crystal; symmetry; functional; ΔHf [eV per atom]
orthorhombic Cs3Mn2Fe4As6; Immm; r2SCAN; -0.48
hexagonal W12P7; P-6; PBE; -0.14
HP-LaPtSn; -; PBE; -1.07
cubic MgPtCuIn; F-43m; r2SCAN; -0.46
tetragonal WFeCo2H; P4/mmm; r2SCAN; 0.19
Y3MgH4; P-3m1; PBE; -0.50
LaBi3O4Te2; P-1; r2SCAN+D4; -1.58
NaMgAs; P4/nmm; PBE; -0.64
tetragonal NbFe3Al6; P4mm; r2SCAN; -0.22
orthorhombic Mn4FeCo7Si4; Amm2; r2SCAN; -0.44
BaPbTiO4; P21; r2SCAN; -2.69
monoclinic NaCrBr3; C2/c; r2SCAN+rVV10; -1.26